Simulation summary

| Compound | Symmetry | Method | Remark | Debye temperature (elastic) [K] |
|---|---|---|---|---|
| TaW3Mo | Fmm2 | DFT-PBEsol | - | 362.8 |
| Pt2Ni3Si2 | C2/m | DFT-PBEsol | - | 347.6 |
| BaPdSe2 | Cmcm | DFT-PBEsol | - | 184.7 |
| Co6Cu2AgAl6 | Fmmm | MACE-MPA-0 (machine-learned potential) | doubtful: it relaxed to a cell whose proportions differ from the given one's by over 8% | 414.4 |
| Hf2AgCu | P4mm | DFT-PBEsol | - | 278.7 |
| ordered Ba0.25Sr0.75Se0.75Te0.25 | Pmmm | DFT-PBEsol | - | 235.0 |
| Cr2NiB2 | Immm | DFT-PBEsol | - | 827.8 |
| Ca6Si2SO | C2/m | PBEsol+D3 | - | 364.8 |
| RuZnCd5 | Immm | PET-OMat-S (machine-learned potential) | - | 238.7 |
| ZrRuCoAl | Imm2 | DFT-PBEsol | - | 476.6 |
| ordered LaZnAl0.5In0.5 | Cm | DFT-HSE06 | - | 291.7 |
| Ti2TaCo3 | Imma | DFT-PBEsol | - | 384.7 |